We ran DFT (PBEsol) on orthorhombic In₂H₂Cl₃F (Fmmm, no. 69) (remark: doubtful: the cell and its end members may not have kept one structure) and found that its excess enthalpy over a mechanical mixture of P4/mmm InHF₂ and P4/mmm InHCl₂ is 22.75 meV/atom.